DFT results

* In1 N4 Sc1 Y2 in R-3m, Hf at the Sc position, sublattice concentration 1/4: DFT-PBEsol unit cell dimension a 3.345 angstrom, unit-cell edge length c 32.26 angstrom, average distance from the dopant site to its 6 nearest neighbors 2.266 angstrom, per-atom volume change ΔV/V0 -0.301 %
* copper indium oxide in P3m1, (11-20) slab, thickness t = 3.4 Å: DFT-PBEsol valence band maximum below the vacuum level 5.12 eV
* carbon in R-3m, sheet, 3 ML: rev-vdW-DF2 cleavage energy Ecl 0.38 J m⁻²
* C2 Ge3 Si3 in P3m1, neutral missing Si atom (site 1 of 3), 32-atom cell, chemical potentials of the pure elements: PET-OMat-S (machine-learned potential) defect formation energy 2.22 eV